DFT results

When VWO5 (space group Pmm2) is calculated with PET-OMat-S (machine-learned potential), the volume is 13.3 Å³ per atom. We ran DFT-PBEsol on monoclinic HgCd2MgSe4 (space group Cm) and found that its volume is 27.8 Å³ per atom.